Computed values

Task: estimate the ωB97M-V/C-PCM//B3LYP-D4 result for the aqueous cleavage of the Si-O bond of SiF3-OGa(OH)2(H2O) (a cluster model of a silicate of Ga) by H3PO4 (3 further explicit waters, etchant at 1 mol/L, associative path) (remark: this method missed its lab check; includes the metal's uptake of water; the metal may hold too few waters; forms with a further bridge, which can be much lower, were left out).
Answer: G(INT3, adduct) − G(separated reactants) at 25 °C -23.6 kJ mol⁻¹, relative Gibbs energy of intermediate 4 (adduct, 25 °C, separated reactants taken as zero) -9.9 kJ mol⁻¹, Gibbs free energy at 25 °C of the fifth transition structure (breaking Si–O bond) referenced to the infinitely separated reactants 16.0 kJ mol⁻¹ and Gibbs free energy of the product complex relative to the separated reactants at 25 °C -5.2 kJ mol⁻¹

Task: estimate the HSE result for the Sc<sub>Zr</sub>–H<sub>i</sub> pair in monoclinic zirconia (P2<sub>1</sub>/c) (charge -1, spin 1/2, about C1 symmetry, nucleus: Zr with 7 O at 2.13 to 2.26 Å, with the most spin) (remark: hardly checked against measurements for such a metal; this charge is never the stable one; the orbital term is left out, and may be large; the isotropic part lacks core polarization).
Answer: ⁹¹Zr dipolar hyperfine term T (A∥ = a<sub>iso</sub> + 2T) -11.3 MHz

Q: What does r²SCAN give for polar Pca2₁ ZrO<sub>2</sub> with cation-site fractions of 3.12% Zn and 3.12% W (0 GPa, one Zr<sub>30</sub>ZnWO<sub>64</sub> quasirandom supercell, spatially uniform +P to −P switching, tetragonal pathway) (remark: not checked against measurements)?
A: The energy barrier for polarization reversal is 32.7 meV per formula unit, the ΔE between final and initial polarization states, E<sub>final</sub> − E<sub>initial</sub>, with dopants kept on their original sites is -1.3 meV per formula unit and the P<sub>s</sub> along c (ΔP/2) is 50.0 μC/cm2.

Task: estimate the r²SCAN result for an O atom (bonded to 1 In, 2 Ga and 1 Zn at 1.98 to 2.23 Å) in amorphous In-Ga-Zn oxide (In:Ga:Zn = 1:3:2) (defect-free, quenched sample 8) (remark: such values missed their lab check; a learned potential made the glass).
Answer: ¹⁷O quadrupole coupling constant (C_Q) 2.29 MHz and quadrupolar asymmetry parameter η<sub>Q</sub> 0.50

Q: What does rev-vdW-DF2 give for HI adsorbed on Ir(111) precovered with 2.5 Me-amd per nm² (1.61 nm² cell, Me-amd: N,N'-dimethylacetamidinate) (remark: this method missed its lab check on clean surfaces)?
A: The adsorption energy E<sub>ads</sub> (negative = bound) is -0.63 eV.

Q: What does harmonic transition-state theory on optB88-vdW//rev-vdW-DF2 give for the reaction Al(iPr-amd)(C2H5)2* → Al(C2H5)2* + iPr-amd* on Al/Cu-terminated η2-CuAl(001) (axes b < c < a) (iPr-amd: N,N'-diisopropylacetamidinate) (remark: the same calculation in rev-vdW-DF2 missed its lab check on barriers)?
A: The log10 of the forward rate constant in s⁻¹ at 200 °C is 12.3, the log10 of the forward rate constant in s⁻¹ at 300 °C is 12.7, the log10 of the forward rate constant in s⁻¹ at 400 °C is 13.0, the log10 of the reverse rate coefficient in s⁻¹ per surface site at 300 °C, for unit coverages of the reacting species is 6.6 and the log10 of the reactive sticking probability at 300 °C is 0.0.

Q: What does r²SCAN give for P<sub>i</sub> in vanadium disilicide (P6<sub>2</sub>22) (energetically preferred site, P with 4 Si and 4 V neighbors)?
A: The P vibrational energy ħω (lowest of three modes, frozen host lattice) is 50 meV, the second-lowest of the three local vibrational mode energies of P (host atoms fixed) is 54 meV and the highest vibrational mode energy ħω of P (host atoms fixed) is 56 meV.

Q: What does harmonic transition-state theory on optB88-vdW//rev-vdW-DF2 give for the surface reaction Ni(CH<sub>3</sub>CH(CH<sub>3</sub>)NCHCHNC(CH<sub>3</sub>)CH<sub>3</sub>)_ads → Ni_ads + CH<sub>3</sub>CH(CH<sub>3</sub>)NCHCHNC(CH<sub>3</sub>)CH<sub>3</sub>_ads on Ni(111) (remark: the same calculation in rev-vdW-DF2 missed its lab check on barriers; DFT didn't follow the whole path)?
A: The log10 of the forward rate constant in s⁻¹ at 200 °C is 3.5, the log10 of the forward rate constant in s⁻¹ at 300 °C is 4.9, the log10 of the forward rate constant in s⁻¹ at 400 °C is 5.8 and the log10 of the reverse rate coefficient in s⁻¹ per surface site at 300 °C, for unit coverages of the reacting species is 7.1.

Q: What does r²SCAN+rVV10 give for polar orthorhombic (Pca21) HfO2 with Gd on 6.25% of the cation sites and compensating vacancies on 1.56% of the O sites ((111) film at 0% biaxial strain, one quasi-random Hf30Gd2O63 cell, lowest unconstrained path found for polarization reversal in 32 formula units) (remark: not checked against measurements)?
A: The energy barrier for polarization reversal is 48.3 meV per formula unit.

Task: estimate the r²SCAN+rVV10 result for a gain peak (mostly the S-H stretch of weakly hydrogen-bonded SH2 bonded to Zn; the lower in wavenumber of 2 such) in the infrared difference spectrum (after less before, reacting groups only, field normal to the surface, 20 cm-1 line width) of the step S-H* + MoO2Cl2 → S-MoO2Cl* + HCl on ZB ZnS(110) at a coverage of 1 H<sub>2</sub>S per top-layer Zn (2/3 as H<sub>2</sub>S*, 1/3 as SH* + H*) (cell area 1.2 nm²) (remark: not checked against measurements; the product may have lower forms).
Answer: infrared intensity per cell of a single line as high as the gain peak 8.1 km/mol

Q: What does r²SCAN+rVV10 give for the band of the Si-H stretch of SiH bonded to Ge and two Si (one mode per cell) at the reacting site after the step PH3(g) → PH2* + H* (at two bonded surface atoms (bare Ge and bare Ge)) on otherwise H-covered Si(110) (1.3 nm² cell) (remark: not checked against measurements; the product may have lower forms)?
A: The IR band intensity per simulation cell (electric field along the surface normal) is 6.8 km/mol.

Task: estimate the rev-vdW-DF2 result for CH on Se's site in free-standing monolayer GaSe (remark: such values missed their lab check).
Answer: charge-state transition level (0/1+) referenced to the VBM -0.19 eV, charge-state transition level (0/1+) under the CBM 2.05 eV, ε(+1/0) − E<sub>vac</sub> -6.20 eV, charge-state transition level (1−/0) referenced to the VBM 0.51 eV, charge-state transition level (1−/0) under the CBM 1.35 eV and ε(0/-1) − E<sub>vac</sub> -5.51 eV

Q: What does HSE give for the O<sub>N</sub>–Va<sub>N</sub> pair in wurtzite gallium nitride (overall spin moment 0 μB when the defect charge is +2, 1 μB when it is +1, metastable arrangement when it is +2) (remark: the pair isn't bound at some charges; such values missed their lab check)?
A: The full width at half maximum of the emission band at 0 K for hole capture at charge +1 is 0.41 eV.

Q: What does r²SCAN+rVV10 give for polar Pca2₁ HfO<sub>2</sub> with cation-site fractions of 3.12% Sr and 3.12% Mo (σ = 0, Hf<sub>30</sub>SrMoO<sub>64</sub> SQS (one configuration), monodomain, direction 1 = longest axis, direction 3 = +P defined from the fluorite structure) (remark: not checked against measurements)?
A: The piezoelectric stress coefficient e<sub>33</sub> is -1.54 C/m2, the piezoelectric stress coefficient e<sub>31</sub> is -2.20 C/m2, the piezoelectric stress coefficient e<sub>32</sub> is -1.62 C/m2, the piezoelectric stress coefficient e<sub>15</sub> is -0.29 C/m2 and the piezoelectric stress coefficient e<sub>24</sub> is 0.69 C/m2.

Task: estimate the r²SCAN result for the N<sub>i</sub>–Va<sub>Al</sub> pair in AlZr<sub>3</sub> (Pm-3m) (remark: probably only metastable against splitting into two defects).
Answer: relaxation volume in a 216-site supercell 2.9 Å^3, shortest defect–Al distance 2.02 angstrom, separation between the N defect and the vacancy center 2.36 angstrom and QTAIM charge of the N defect atom -2.07 e

Task: estimate the rev-vdW-DF2 result for the sublimation 1/2 Al2(C17H32N3)2(OMe)2(Me)2(s) → AlC19H38N3O(g) (C17H32N3 has SMILES CCN(CC)C(=NC1CCCCC1)[N-]C1CCCCC1) (molecular crystal, space group C2/c, 2 formula units per primitive cell) (remark: this method missed its lab check on differences between like compounds; probably too high, as the crystal has no thermal expansion or disorder).
Answer: Δ<sub>sub</sub>S at 298 K and 1 bar 294 J/(mol K)

Q: What does GGA-PBEsol give for a 5-atom Mn cluster on TiN(111), with a full layer of O in the places of the next N (unreacted with the surface) (remark: the same calculation in r2SCAN+rVV10 missed its lab check; an idealized termination)?
A: The energy change on going from the flat-lying to the heaped or upright form is -0.27 eV.

Q: What does r²SCAN+rVV10 give for the etch step *NH + HCl(g) → Cl (on 2 Mo) + *NH-H (HCl splitting its H-Cl bond; once the site has reacted with 1 HCl) on bare beta-Mo<sub>2</sub>N(001) (1.44 nm² surface cell) (remark: r2SCAN+rVV10's magnetism here may be an artefact; the surface is metastable, as it has a lower form)?
A: The ΔZPE of reaction (separated reactants → product) is 0.18 eV.

Q: What does rev-vdW-DF2 on r²SCAN+rVV10 geometries give for the reaction Ta-O + CH3OH → Ta-OCH3 + H-O of one molecule with one Ta-O bond in non-crystalline Ta<sub>2</sub>O<sub>5</sub> (one representative site, d(Ta–O) = 1.84 Å, ∠Ta–O–Ta = 145°, attacked Ta bound to 6 O, leaving O to 2 Ta) (remark: barely checked against measurements; a learned potential made the glass; other bonds change too; probably about 0.2 eV too low, to judge by coupled cluster on molecules; the search is unsure in glasses with a metal; the attacked bond doesn't fully break; includes a lasting rearrangement of the glass; a higher saddle may lie on the way; the search may have missed a lower form)?
A: The TS energy (relative to the isolated molecule and bare glass) is 1.94 eV.

Task: estimate the r²SCAN result for Nb<sub>Si</sub> in 4H-silicon carbide (4H polytype, quasi-cubic Si site, q = 0, spin moment 1 μ<sub>B</sub>) (remark: rough, as its electronic state depends on the k-points).
Answer: Nb displacement from the ideal lattice site 0.14 angstrom

Q: What does spin-polarized r²SCAN+rVV10 on geometries relaxed without spin give for the MoN(0001)/w-Al<sub>0.86</sub>Sc<sub>0.14</sub>N(0001)/MoN(0001) junction in short circuit with N termination of both electrodes (monodomain layer 8 cation planes thick, lower-fraction cation ordered into zigzag chains, abrupt junctions, MoN (NiAs prototype) strained to be commensurate with the layer) (remark: the same calculation in r2SCAN+rVV10 missed its lab check; an electrode reconstructed; sensitive to spin; includes any change in the interface's bonding)?
A: The electron barrier change ΔΦ<sub>n</sub> upon polarization switching (away from the electrode minus toward it) is -0.92 eV.

Task: estimate the ωB97X-D3(BJ) result for the gas-phase formation of WH<sub>4</sub>Cl and SiH<sub>3</sub>Cl from WH<sub>3</sub>Cl<sub>2</sub> and SiH<sub>4</sub> via ligand exchange.
Answer: ΔS‡(298 K, 1 bar) relative to separated reactants on the doublet surface -141.8 J/(mol K) and ZPVE term in the enthalpy barrier for the doublet channel with respect to infinitely separated reactants 6.8 kJ mol⁻¹

Q: What does r²SCAN give for In on Cd's site next to interstitial H in zinc-blende CdTe (F-43m) (charge 0, C3v symmetry)?
A: The bond length r(H–In) at the defect centre (64-site cell, one-point Brillouin-zone sampling) is 1.775 angstrom and the total spin magnetic moment is 0 μ_B.

Task: estimate the LC-ωPBE-D3(BJ)/SMD//B3LYP-D4 result for Ge–O bond cleavage in Ge(OH)<sub>2</sub>F-OSiH<sub>3</sub> (a cluster model of SiGe oxide) by H<sub>3</sub>PO<sub>4</sub> in aqueous solution (3 additional explicit H₂O, etchant at 1 mol L⁻¹, alternative pathway (associative) rather than the lowest found) (remark: this method missed its lab check).
Answer: activation free energy at 25 °C (largest rise from the reactants or any earlier minimum) 58.1 kJ mol⁻¹